Simulation summary

At the MACE-MPA-0 (machine-learned potential) level, Pd3MgCu2 in No. 164 shows a formation enthalpy of -0.21 eV/atom.
According to DFT-PBEsol, KAsF6 (potassium hexafluoroarsenate) in No. 148 has a modulus of rigidity (Hill average) of 2.96 GPa, an isotropic Young's modulus in the Voigt–Reuss–Hill (VRH) scheme of 6.80 GPa, an elastic stiffness coefficient c11 of 7.06 GPa, an elastic stiffness coefficient c12 of -1.16 GPa and an elastic stiffness coefficient c13 of 2.19 GPa.
According to PET-OMat-S (machine-learned potential), NiAu2Si in No. 119 (remark: without LO-TO splitting) has a maximum zone-center phonon frequency (no LO-TO splitting) of 168 cm^-1.
According to rev-vdW-DF2, Sc6In2O in No. 225 has an average volume per atom of 19.8 Å3/atom.
According to hybrid DFT (HSE06), CuSbTe in No. 31 (at the lattice parameters of NiSbTe) has an electronic DOS in a window of about ±0.2 eV centered on the Fermi energy of 0.351 states/eV per atom.
According to HSE12s, Sc2C (discandium carbide) in No. 166 has an average volume per atom of 17.6 Å3/atom.
At the DFT (r2SCAN) level, MoSi2-type Cr2Al (under uniaxial strain of +1% in the [100] direction) shows a cell parameter along the c axis of 8.609 angstrom, a density of 5.843 g/cm³, an average nearest-neighbor distance of 2.448 angstrom, a shortest Cr–neighbor distance in the first coordination shell of 2.362 angstrom, a d_max from Cr to its first coordination shell of 2.362 angstrom and an average Poisson strain of -0.270 %. Measurements on unstrained Cr2Al (tetragonal, I4/mmm) find a = 3.004, c = 8.648 Å. Measurements on unstrained Cr2Al (I4/mmm) find a density of 5.633 g/cm³ (X-ray).
According to LDA+SOC, ScSiSe3 in No. 148 has an electron effective mass m* of 1.01 m0.
At the mBJ level, YAuTe2 in R-3m shows a calculated bandgap of 1.44 eV.
At the rev-vdW-DF2 level, monoclinic silicon arsenide in No. 12 (at 3 gigapascals) shows an average volume per atom of 21.2 Å3/atom.
At the hybrid DFT (HSE06) level, Ge2S3 in No. 148 (under uniaxial strain of +1% in the [0001] direction) shows a calculated bandgap of 0.87 eV.
At the WC level, LaHTeSe in No. 6 shows an average volume per atom of 26.2 Å3/atom.
According to hybrid DFT (HSE06), WAs2 (tungsten diarsenide) in No. 181 has an average volume per atom of 16.0 Å3/atom.
According to HSE06+D3(BJ), CdZnI3Br in No. 1 (remark: doubtful) has a directional harmonic mean hole mass ⟨1/mh*⟩⁻¹ of 0.703 m0.
According to r2SCAN+D3(BJ), Au2BrI in P-421m has an average volume per atom of 29.8 Å3/atom.
According to PET-OMat-S (machine-learned potential), cubic Cs2NaAlF6 ((001) plane strained biaxially by -1%) has a minimum optical phonon frequency ω_min at the Γ point (imaginary modes negative) of 78.33 cm^-1.
At the hybrid DFT (HSE06) level, WMo5 in No. 65 (remark: doubtful: the k-mesh, or the interpolation on it, may be too coarse) shows an electronic DOS in a window of about ±0.2 eV centered on the Fermi energy of 0.434 states/eV per atom.
According to PET-MAD-S 1.6 (machine-learned potential), GeSn6C in No. 156 ((0001) plane strained biaxially by +1.2%) has a minimum optical phonon frequency ω_min at the Γ point (imaginary modes negative) of 27.38 cm^-1.
According to DFT-PBEsol, Ba3PtO4 in No. 139 ((001) plane strained biaxially by +0.5%) has an average volume per atom of 17.8 Å3/atom.
At the DFT-PBEsol level, RaIn2H6 in R3m shows a calculated bandgap of 2.02 eV.
According to r2SCAN+D3(BJ), MgLa2TiO6 in No. 12 has a calculated Eg (direct) of 3.826 eV.
According to MACE-MPA-0 (machine-learned potential), Zr5NbC2N4 in No. 38 has a formation enthalpy of -1.00 eV/atom.
According to DFT (LDA), NbV2Zn3 in No. 12 has an electronic DOS in a window of about ±0.2 eV centered on the Fermi energy of 0.802 states/eV per atom.
At the PBE0+SOC level, Sc2Se3 (scandium(III) selenide) in No. 62 (+4.5% (001) biaxial strain, out-of-plane dimension fixed) shows a calculated Eg (direct) of 1.817 eV, a strain energy of 43.79 meV per atom and an avg. in-plane stress (+ = tension) of 6.317 GPa. As measured, unstrained Sc2Se3 (Fddd) has a band gap of 2.13 eV.